Hg7STe6 (I-4m2), neutral Hg vacancy (site 1 of 4), 28-atom cell; SCAN+rVV10 (remark: doubtful: the moment doesn't fit the electron count, so bands are partly filled on this k-mesh); calculated energy gap between occupied and unoccupied states: 0.000 eV
Ga₄In₃Sb₇ (P1, no. 1), neutral missing In atom (v_{In}) (site 2 of 3), 28-atom host supercell; BEEF-vdW; calculated energy gap between occupied and unoccupied states: 0.000 eV
CoO₈Sr₄Ti (Cmmm, no. 65), neutral missing O atom (v_{O}) (next to 1 Co), 28-atom host supercell; SOGGA; calculated energy gap between occupied and unoccupied states: 0.000 eV
β-copper gallium oxide; optB86b-vdW; calculated energy gap between occupied and unoccupied states: 0.188 eV
As₁₄In₂Te₁₉ (P1, no. 1), near configuration; rVV10; calculated energy gap between occupied and unoccupied states: 0.000 eV
Sr3GeN3 (R-3); HISS; calculated energy gap between occupied and unoccupied states: 1.064 eV
As₂GaIn₆Sb₅ (Cm, no. 8); r2SCAN+D3(BJ); calculated energy gap between occupied and unoccupied states: 0.000 eV
orthorhombic MgGeN2 (Pna21), Co substituting for Ge, 12.5% Co; r²SCAN; calculated energy gap between occupied and unoccupied states: 0.795 eV
ordered In₀.₈Ga₀.₂As (Cm, no. 8), neutral In antisite on the As site (In_{As}) (site 3 of 5), 30-atom host supercell; HSE; calculated energy gap between occupied and unoccupied states: 0.000 eV
Mo₄S₅Se₂Te, Cl dopant on a Se site (Cl_{Se}) (site 2 of 2) in a sheet, 1-in-8 replacement; GGA-PBEsol; calculated energy gap between occupied and unoccupied states: 0.091 eV
In2Ga4P3As3 (P1), neutral As vacancy (next to 3 Ga and 1 In), 24-atom cell; HSE; calculated energy gap between occupied and unoccupied states: 0.000 eV
minium (red lead), P dopant on an O site (P_{O}) (site 2 of 2), 1-in-16 replacement; LDA; calculated energy gap between occupied and unoccupied states: 0.155 eV
As₆Ga₇Sb (Cm, no. 8), Ge dopant on an As site (Ge_{As}) (site 1 of 3), 1-in-12 replacement; GGA-PBEsol; calculated energy gap between occupied and unoccupied states: 0.000 eV; calculated largest spacing between adjacent energy levels near the Fermi level: 0.221 eV
413 MAX phase AlN₃Ti₄, Ni dopant on a Ti site (Ni_{Ti}) (6-fold site), 4.17% Ni doping; vdW-DF2; calculated energy gap between occupied and unoccupied states: 0.000 eV
Ag₂MnS₄Sn (I-42m, no. 121), Pb dopant on an Ag site (Pb_{Ag}), 1-in-8 replacement; GGA-PBEsol; calculated energy gap between occupied and unoccupied states: 0.000 eV
In5GaNAs5 (P1), Sn substituting for In (site 5 of 5), 1 in 10; LDA; calculated energy gap between occupied and unoccupied states: 0.000 eV
ordered Sn₀.₀₆₂₅Ge₀.₁₂₅Si₀.₈₁₂₅ (Cm, no. 8), neutral missing Ge atom (v_{Ge}) (next to 1 Ge and 3 Si), 32-atom host supercell; GFN1-xTB (tight binding) (remark: doubtful: the cell, or its vacuum, may be too small for this result); calculated energy gap between occupied and unoccupied states: 0.037 eV
As₄HfNi₂Pd₂TiZr (Pm, no. 6), neutral missing As atom (v_{As}) (7-fold site), 44-atom host supercell; HSE; calculated energy gap between occupied and unoccupied states: 0.000 eV
Pb₃S₄Se₂Sn₃ (P-1, no. 2), Au dopant on a Sn site (Au_{Sn}) (next to 3 S and 3 Se), 1-in-9 replacement; HSE; calculated energy gap between occupied and unoccupied states: 0.000 eV
rock-salt tin selenide, neutral interstitial Li (Liᵢ), 32-atom host supercell; LAK; calculated energy gap between occupied and unoccupied states: 0.000 eV
As₄Ga₅InN₂ (Pm, no. 6), Sb dopant on an As site (Sb_{As}) (site 3 of 4), 1-in-8 replacement; HSE; calculated energy gap between occupied and unoccupied states: 0.000 eV
rutile germanium dioxide, Au dopant on a Ge site (Au_{Ge}), 1-in-8 replacement; GGA-PBEsol; calculated energy gap between occupied and unoccupied states: 0.000 eV
As₄GeHg₂Sn (I-4, no. 82), neutral Hg antisite on the As site (Hg_{As}), 32-atom host supercell; r²SCAN; calculated energy gap between occupied and unoccupied states: 0.000 eV
wolframite-type magnesium molybdate, P dopant on an O site (P_{O}) (next to 1 Mg and 2 Mo), 12.5% P doping; HSE; calculated energy gap between occupied and unoccupied states: 1.147 eV; total magnetization of the cell: 1 Bohr magnetons; maximum local spin moment: 0.811 Bohr magnetons